First-principles data

- Ir₂CuSn₄ in R-3m: r2SCAN meta-GGA reflectance at a wavelength of 450 nm 51 %, reflectance at a wavelength of 550 nm 53 %, reflectance at a wavelength of 633 nm 53 %, reflectance at a wavelength of 650 nm 53 %